Calculated properties

CeBS₃ (#33), (110)-oriented surface, terminated by B over 2 S; r²SCAN; atom-projected moment m of the Ce atoms closest to the surface 0.99 Bohr magnetons
ZrS₃ (#11); r2SCAN+rVV10; shortest S–S bond length 2.07 angstrom; first-neighbor distance r(Zr–S) 2.61 angstrom
Ca2TiO4 (Pnma), interstitial Ca; r2SCAN with HSE06 band edges (remark: further charges may be stable); trap level Et − Ev (+2/+1) 4.51 eV; trap depth Ec − Et (+2/+1) 1.32 eV; trap level Et − Ev (+1/0) 5.25 eV; trap depth Ec − Et (+1/0) 0.58 eV
Cd₂SnGeAs₄ (#82), (101)-oriented surface, terminated by As over Sn; r2SCAN+rVV10; WF 5.08 eV